formula & case & theory & remark & enthalpy of the singlet transition state relative to the separated reactants at 298 K [kJ mol⁻¹] \\
\hline
the gas-phase ligand exchange SiH2Cl2 + SiH3N(CH3)2 → SiHCl2N(CH3)2 + SiH4 & - & ωB97M-V//ωB97X-D3(BJ) & not checked against measurements; part of the path wasn't followed, so the barrier may be higher & 68.3 \\
the gas-phase insertion MoO2Cl2 + SiF2 → MoO2(SiClF2)Cl & - & ωB97M-V//ωB97X-D3(BJ) & this method missed its lab check on activation energies; a lower saddle may exist & 5.8 \\
the gas-phase ligand exchange AlF3 + Si2H6 → AlHF2 + SiH3SiH2F & - & PBE0-D3(BJ)//ωB97X-D3(BJ) & not checked against measurements; the saddle lies below the separated products & 25.7 \\
gas-phase reaction SiCl(CH3)3 + cyclo[NHSiH2NHSiH2] → Si(CH3)3(cyclo[NSiH2NHSiH2]) + HCl & second reactant: a molecular model of a silazane ring of two Si; surface modeled: silicon nitride & CCSD(T)//ωB97X-D3(BJ) & not checked against measurements; a structure keeps a stray imaginary mode & 109.9 \\